At the PBE+U level, rhombohedral In1 Ni2 O6 Sb1 (#146) (-2% biaxial strain parallel to (0001)) shows a calculated smallest direct gap of 1.308 eV.